Au3Cu in I4/mmm, (100) surface, 4.0 Å film | HSE12s (remark: doubtful: it includes the strain energy of another functional's geometry) | surface energy per unit area 1.07 J/m²
Ag5F4Br in I4/m, (100) surface, 7.8 Å film | r2SCAN meta-GGA (remark: doubtful: the cells may differ in a second way, such as a distortion that only some of them made, so their differences needn't come from the stated change) | surface energy per unit area 0.35 J/m²
Hf3Al2 (100) in P42/mnm, 7.5 Å film | HSE06 hybrid DFT (remark: doubtful: it includes the strain energy of another functional's geometry) | surface energy per unit area 2.13 J/m²
Nb3Al2C in P4132, (001) surface, 3.5 Å film | MACE-MPA-0 (machine-learned potential) | surface energy per unit area 2.44 J/m²
Cu2SiS2Se (010) in Imm2, 16.5 Å film | DFT (PBEsol) | surface energy per unit area 0.37 J/m²
BaPo in Fm-3m, (110) surface, 10.0 Å film | SCAN+rVV10 (remark: doubtful: it includes the strain energy of another functional's geometry) | surface energy per unit area 0.59 J/m²
Ta6WMo (100) in I4/mmm, 6.9 Å film | r²SCAN+SOC (remark: doubtful: it includes the strain energy of another functional's geometry) | surface energy per unit area 2.82 J/m²
HfAuAg (110) in P4/mmm, 9.9 Å film | DFT (PBEsol) | surface energy per unit area 1.37 J/m²
NbAs2 (100) in C2/m, 12.2 Å film | MACE-MPA-0 (machine-learned potential) | surface energy per unit area 1.41 J/m²
Ti4NiZn (110) in P4/mmm, 4.2 Å film | DFT-LDA (remark: doubtful: it includes the strain energy of another functional's geometry) | surface energy per unit area 2.32 J/m²
Sr2La2O5 (001) in Cmce, 10.2 Å film | SOGGA (remark: doubtful: it includes the strain energy of another functional's geometry) | surface energy per unit area 1.34 J/m²
Ba2SrCa (110) in F-43m, 6.6 Å film | HSE06 hybrid DFT (remark: doubtful: it includes the strain energy of another functional's geometry) | surface energy per unit area 0.32 J/m²
Ta2Ni3 in P4/nmm, (100) surface, 9.4 Å film | DFT (PBEsol) | surface energy per unit area 3.18 J/m²
PdAuSn (110) in I4mm, 12.5 Å film | DFT-LDA (remark: doubtful: it includes the strain energy of another functional's geometry) | surface energy per unit area 0.77 J/m²
Ti2Ni2Al (100) in P4/mbm, 13.4 Å film | MS-B86bl (remark: doubtful: it includes the strain energy of another functional's geometry) | surface energy per unit area 2.45 J/m²
CrMnRuAs (110) in F-43m, 8.3 Å film | DFT (PBEsol) (remark: doubtful) | surface energy per unit area 2.20 J/m²
Ag3Cu4 in Cm, (010) surface, 5.5 Å film | r2SCAN meta-GGA | surface energy per unit area 1.38 J/m²
Hf5VRu4 (110) in P4/mmm, 4.5 Å film | PET-OMat-S (machine-learned potential) (remark: not the ground state) | surface energy per unit area 1.89 J/m²
Zn2InSb2 (11-20) in P-3m1, 6.5 Å film | r2SCAN meta-GGA | surface energy per unit area 0.47 J/m²
BaMg2O3 (100) in Immm, 5.3 Å film | rigid-ion Morse (force field) | surface energy per unit area 1.32 J/m²
Pd3Au4Cu (010) in C2/m, 8.0 Å film | HSE06 hybrid DFT (remark: doubtful: it includes the strain energy of another functional's geometry) | surface energy per unit area 1.22 J/m²
CaLaZn (110) in I4mm, 10.2 Å film | SG4 (remark: doubtful: it includes the strain energy of another functional's geometry) | surface energy per unit area 0.79 J/m²
Co2Pd2Ni5 in C2/m, (100) surface, 5.1 Å film | DFT (PBEsol) | surface energy per unit area 2.89 J/m²
Sr4Ag (010) in Fdd2, 7.5 Å film | HSE06 hybrid DFT (remark: doubtful: it includes the strain energy of another functional's geometry) | surface energy per unit area 0.41 J/m²